First-principles data

1. PbGe6Si [P3m1]: DFT-r2SCAN lowest q = 0 optical phonon frequency ν_opt (minus sign if imaginary) 34.58 cm^-1
2. cobalt disilicide (CoSi2) [I4/mcm, No. 140], at 6 GPa: optB88-vdW (remark: without LO-TO splitting) highest phonon wavenumber at q = 0 (without LO–TO splitting) 433 cm^-1
3. Au2CdI4 [P-42m, No. 111]: DFT-HSE06 theoretical minimum vertical band gap 1.894 eV
4. 2H-AuAlO2: DFT-HSE06 average volume per atom 11.1 A^3/atom
5. MgMoF6 [R-3]: PBEsol+SOC density of states within about 0.2 eV of the Fermi energy 0.838 states/eV per atom, largest single-site spin moment (m_max) 1.680 μ_B, max. abs. orbital moment on a single atom 0.267 μ_B
6. In2NP [Pmm2, No. 25]: optB86b-vdW theoretical electronic band gap 0.00 eV
7. Na3Sc2AlSb3H3 [R3]: DFT-HSE06 (remark: doubtful) average electron effective mass 1.15 m_e
8. TaTi3CN3 [P4mm, No. 99]: PBEsol+DMFT largest long-lived d-shell local moment in the paramagnetic state 0.096 μ_B, max. d-shell μ_inst 1.478 μ_B, ratio of the quasiparticle effective mass to the band mass 1.137